Simulation summary

According to r2SCAN, TlZnPdF6 in #74 has an average QTAIM atomic volume of Tl of 35.8 Å³, an average QTAIM atomic volume of Zn of 8.4 Å³, an average QTAIM atomic volume of Pd of 12.2 Å³ and an average QTAIM atomic volume of F of 14.6 Å³.
At the r2SCAN level, Nb14S5 in #62 shows an average QTAIM atomic volume of Nb of 16.3 Å³ and an average QTAIM atomic volume of S of 16.8 Å³.
According to r2SCAN+rVV10, C12H8ClNO5S in #2 has an average QTAIM atomic volume of C of 10.5 Å³, an average QTAIM atomic volume of H of 6.2 Å³, an average QTAIM atomic volume of O of 16.9 Å³, an average QTAIM atomic volume of N of 7.0 Å³, an average QTAIM atomic volume of S of 5.5 Å³ and an average QTAIM atomic volume of Cl of 31.1 Å³.
According to r2SCAN, La6Au2N in #14 has an average QTAIM atomic volume of La of 29.2 Å³, an average QTAIM atomic volume of Au of 37.3 Å³ and an average QTAIM atomic volume of N of 15.2 Å³.
According to r2SCAN+U, Mn3O2F4 in #31 has an average QTAIM atomic volume of Mn of 8.8 Å³, an average QTAIM atomic volume of O of 13.4 Å³ and an average QTAIM atomic volume of F of 12.8 Å³.
According to r2SCAN, Ce2TaS6 in #14 has an average QTAIM atomic volume of Ce of 18.7 Å³, an average QTAIM atomic volume of Ta of 11.6 Å³ and an average QTAIM atomic volume of S of 25.5 Å³.
At the r2SCAN+rVV10 level, Tl3Nd2HoS6 in C2/m shows an average QTAIM atomic volume of Tl of 30.0 Å³, an average QTAIM atomic volume of Nd of 19.0 Å³, an average QTAIM atomic volume of Ho of 15.4 Å³ and an average QTAIM atomic volume of S of 29.8 Å³.
According to r2SCAN, Ni3Cu in #166 has an average QTAIM atomic volume of Ni of 10.7 Å³ and an average QTAIM atomic volume of Cu of 10.8 Å³.
At the r2SCAN level, ordered Sr0.5Ca0.5Si2 in #119 shows an average QTAIM atomic volume of Sr of 18.2 Å³, an average QTAIM atomic volume of Ca of 14.3 Å³ and an average QTAIM atomic volume of Si of 24.3 Å³.
According to r2SCAN+U+rVV10, ordered Na0.5Li0.5MnBr3 in #146 has an average QTAIM atomic volume of Na of 9.1 Å³, an average QTAIM atomic volume of Li of 3.9 Å³, an average QTAIM atomic volume of Mn of 12.5 Å³ and an average QTAIM atomic volume of Br of 36.0 Å³.
At the r2SCAN level, YPd7As2 in #139 shows an average QTAIM atomic volume of Y of 13.3 Å³, an average QTAIM atomic volume of Pd of 18.1 Å³ and an average QTAIM atomic volume of As of 14.9 Å³.
At the r2SCAN level, SrIrPdSn2 in #129 shows an average QTAIM atomic volume of Sr of 19.1 Å³, an average QTAIM atomic volume of Ir of 28.4 Å³, an average QTAIM atomic volume of Pd of 23.2 Å³ and an average QTAIM atomic volume of Sn of 21.9 Å³.
At the r2SCAN level, Fr2Ba2(CO3)3 in #199 shows an average QTAIM atomic volume of Fr of 38.4 Å³, an average QTAIM atomic volume of Ba of 24.9 Å³, an average QTAIM atomic volume of C of 3.1 Å³ and an average QTAIM atomic volume of O of 16.7 Å³.
At the r2SCAN level, MgRuRhSb in F-43m shows an average QTAIM atomic volume of Mg of 5.0 Å³, an average QTAIM atomic volume of Ru of 19.4 Å³, an average QTAIM atomic volume of Rh of 19.2 Å³ and an average QTAIM atomic volume of Sb of 17.8 Å³.
According to r2SCAN, La2CoAl8 in #123 has an average QTAIM atomic volume of La of 21.8 Å³, an average QTAIM atomic volume of Co of 28.2 Å³ and an average QTAIM atomic volume of Al of 18.1 Å³.
According to r2SCAN+U, Li4Mn3Cr(PO4)4 in Pm has an average QTAIM atomic volume of Li of 3.2 Å³, an average QTAIM atomic volume of Mn of 10.4 Å³, an average QTAIM atomic volume of Cr of 10.8 Å³, an average QTAIM atomic volume of P of 2.8 Å³ and an average QTAIM atomic volume of O of 14.7 Å³.
At the r2SCAN level, Ti2NbZn3 in #123 shows an average QTAIM atomic volume of Ti of 12.2 Å³, an average QTAIM atomic volume of Nb of 16.2 Å³ and an average QTAIM atomic volume of Zn of 17.6 Å³.
At the r2SCAN+rVV10 level, ordered Ba0.5Sr0.5Cu in #186 shows an average QTAIM atomic volume of Ba of 40.1 Å³, an average QTAIM atomic volume of Sr of 39.1 Å³ and an average QTAIM atomic volume of Cu of 25.6 Å³.
According to r2SCAN, Ba3AgZn in #12 has an average QTAIM atomic volume of Ba of 45.4 Å³, an average QTAIM atomic volume of Ag of 47.3 Å³ and an average QTAIM atomic volume of Zn of 37.1 Å³.
According to r2SCAN, Zr4CN in #109 has an average QTAIM atomic volume of Zr of 17.8 Å³, an average QTAIM atomic volume of C of 16.0 Å³ and an average QTAIM atomic volume of N of 12.8 Å³.
According to r2SCAN, SrCu4Ag in #216 has an average QTAIM atomic volume of Sr of 15.9 Å³, an average QTAIM atomic volume of Cu of 14.9 Å³ and an average QTAIM atomic volume of Ag of 20.5 Å³.
At the r2SCAN+U level, Pu2HCl3 in C2/m shows an average QTAIM atomic volume of Pu of 23.9 Å³, an average QTAIM atomic volume of H of 9.6 Å³ and an average QTAIM atomic volume of Cl of 30.1 Å³.
At the r2SCAN+U level, Mg3Mn2Si4O14 in C2/c shows an average QTAIM atomic volume of Mg of 5.6 Å³, an average QTAIM atomic volume of Mn of 8.3 Å³, an average QTAIM atomic volume of Si of 2.7 Å³ and an average QTAIM atomic volume of O of 15.4 Å³.
According to r2SCAN+rVV10, CuAlSe2 in #84 has an average QTAIM atomic volume of Cu of 19.6 Å³, an average QTAIM atomic volume of Al of 6.1 Å³ and an average QTAIM atomic volume of Se of 37.1 Å³.